DFT results

Calculations on ZnCoP2O7 [C2, #5] with r2SCAN+U yield a mean Bader basin volume (Zn) of 9.4 Å³, a mean Bader basin volume (Co) of 9.8 Å³, a mean Bader basin volume (P) of 2.7 Å³ and a mean Bader basin volume (O) of 13.4 Å³.
Calculations on Sr2CoO4 [I4/mmm] with r2SCAN+U yield a mean Bader basin volume (Sr) of 16.1 Å³, a mean Bader basin volume (Co) of 6.8 Å³ and a mean Bader basin volume (O) of 13.2 Å³.
Calculations on NaCa2NpO6 [R3] with r2SCAN yield a mean Bader basin volume (Na) of 8.3 Å³, a mean Bader basin volume (Ca) of 12.5 Å³, a mean Bader basin volume (Np) of 13.3 Å³ and a mean Bader basin volume (O) of 16.3 Å³.
With r2SCAN, we obtain for AgGa(SO4)2 [C2/m, #12] a mean Bader basin volume (Ag) of 19.5 Å³, a mean Bader basin volume (Ga) of 6.7 Å³, a mean Bader basin volume (S) of 3.5 Å³ and a mean Bader basin volume (O) of 14.1 Å³.
Calculations on Ca3NiSi2 [Pnma, #62] with r2SCAN yield a mean Bader basin volume (Ca) of 15.6 Å³, a mean Bader basin volume (Ni) of 21.6 Å³ and a mean Bader basin volume (Si) of 37.0 Å³.
With r2SCAN, we obtain for scandium orthovanadate [C2/m, #12] a mean Bader basin volume (Sc) of 8.6 Å³, a mean Bader basin volume (V) of 6.8 Å³ and a mean Bader basin volume (O) of 14.9 Å³.
With r2SCAN, we obtain for Y2Ni2Te [P-6m2, #187] a mean Bader basin volume (Y) of 16.2 Å³, a mean Bader basin volume (Ni) of 19.6 Å³ and a mean Bader basin volume (Te) of 39.2 Å³.
With r2SCAN, we obtain for Sr3Pt4Al4 [Cmcm] a mean Bader basin volume (Sr) of 20.0 Å³, a mean Bader basin volume (Pt) of 38.6 Å³ and a mean Bader basin volume (Al) of 7.8 Å³.
Calculations on Y2AuGa7 [P4mm, #99] with r2SCAN yield a mean Bader basin volume (Y) of 17.2 Å³, a mean Bader basin volume (Au) of 26.4 Å³ and a mean Bader basin volume (Ga) of 18.7 Å³.
Calculations on PdZrF6 [P-31c, #163] with r2SCAN yield a mean Bader basin volume (Pd) of 14.9 Å³, a mean Bader basin volume (Zr) of 9.9 Å³ and a mean Bader basin volume (F) of 15.1 Å³.
Calculations on TlGaSb2O8 [Cmmm, #65] with r2SCAN yield a mean Bader basin volume (Tl) of 14.4 Å³, a mean Bader basin volume (Ga) of 7.2 Å³, a mean Bader basin volume (Sb) of 9.3 Å³ and a mean Bader basin volume (O) of 12.9 Å³.
Calculations on C13H11BrO2S [P-1, #2] with r2SCAN+rVV10 yield a mean Bader basin volume (C) of 10.5 Å³, a mean Bader basin volume (H) of 6.4 Å³, a mean Bader basin volume (O) of 16.0 Å³, a mean Bader basin volume (S) of 15.9 Å³ and a mean Bader basin volume (Br) of 35.7 Å³.